We ran DFT-r2SCAN on S on O's site next to Zr on Hf's site in monoclinic HfO2 [P21/c] (charge 0, on the O site with 3 Hf at 2.04 to 2.14 Å) (remark: such values missed their lab check, which had only other elements; the frozen core may make Hf's shifts 10 to 20% too large) and found that its initial-state Hf 4f binding-energy shift from the perfect crystal (one atom 2.7 Å from the defect's centre) is -0.08 eV, its initial-state Hf 4f binding-energy shift from the perfect crystal (one atom 2.8 Å from the defect's centre) is -0.11 eV, its initial-state Hf 4f binding-energy shift from the perfect crystal (one atom 3.5 Å from the defect's centre) is 0.13 eV and its initial-state Hf 4f binding-energy shift from the perfect crystal (one atom 4.1 Å from the defect's centre) is 0.06 eV.